Calculated properties

Ba2PbBr3I3 (P3) was studied in DFT-PBEsol, where its energy relative to the ordered P-62m structure equals -2.840 meV per atom.
Within OFR2, NbMoC2 (P-6m2, no. 187) (remark: doubtful: it includes the strain energy of another functional's geometry) is found to have an energy relative to the ordered P-62m structure of -10.28 meV per atom.